## Zn$_{15}$OsO$_{16}$ in P1
DFT-r2SCAN results
remark: the magnetic order is undecided
net magnetic moment μ: 0.06 μB/atom

## ThNi2 in P6/mmm
DFT-r2SCAN results
ΔH$_{f}$: -0.37 eV/atom

## (011) Cs$_{3}$(SeH)Se surface in P2$_{1}$/c
r2SCAN+rVV10 results
valence band maximum below the vacuum level: 2.67 eV

## WO$_{3}$ in Pnma
DFT-HSE06 results
calculated bandgap energy: 3.00 eV
experiment: WO3 (phase not stated): band gap = 2.8 eV (indirect, approximate)

## Ge3Te2S in P3m1
r2SCAN+rVV10 results
net magnetic moment μ: 0.00 μB/atom

## Co$_{6}$Si$_{2}$B in Imm2
DFT-r2SCAN results
cell volume per atom: 10.0 Å³ per atom

## NiSnO3 in R-3
DFT-HSE06 results
total (electronic + ionic) dielectric constant: 10.2
experiment: NiSnO3 (phase not stated): static permittivity = 10 (ceramic, 293 K, at 1 MHz)

## Hf$_{4}$ZnN$_{2}$ in Cmcm
DFT-r2SCAN results
equilibrium crystal shape (ECS) elongation: 1.09
Wulff shape flatness: 1.01
proportion of the equilibrium particle surface occupied by the dominant facet type: 43 %
weighted surface energy of the Wulff shape: 2.082 J/m2
energy of formation of a 5 nm nanocrystal: -0.986 eV/atom
particle sphericity from the Wulff construction: 0.92

## Ca2Ni3Si5 in Ibam, (321) surface, no spin
DFT-r2SCAN results
work function φ: 4.00 eV

## MnFe7(AsO4)8 in Pm
r2SCAN+U results
shear modulus of elasticity: 43 GPa
Young's modulus of elasticity: 103 GPa

## (40$\bar{1}$) CuC$_{6}$O$_{4}$N$_{6}$H$_{4}$ surface in C2/m
r2SCAN+rVV10 results
specific surface energy: 0.22 J/m2

## AgInGeSe$_{4}$ in I$\bar{4}$
r2SCAN+rVV10 results
ΔH$_{f}$: -0.43 eV/atom

## BaIn in Cmcm
DFT-r2SCAN results
cell volume per atom: 36.5 Å³ per atom

## Hf7ZrO16 in P-1, F on O's site
the study of a defect in HSE06 (with r2SCAN's lattice and size correction) results
donor level below the CBM (HSE06): 0.48 eV
HSE06 trap depth of the deepest defect level, relative to the nearest band edge: 0.48 eV

## Hf11N12 in P-1
r2SCAN+rVV10 results
equilibrium crystal shape (ECS) elongation: 1.04
Wulff shape flatness: 1.08
proportion of the equilibrium particle surface occupied by the dominant facet type: 36 %
weighted surface energy of the Wulff shape: 1.92 J/m2
energy of formation of a 5 nm nanocrystal: -1.787 eV/atom
particle sphericity from the Wulff construction: 0.82

## NaSb(PO$_{4}$)$_{2}$ in R$\bar{3}$
r2SCAN+rVV10 results
cell volume per atom: 12.0 Å³ per atom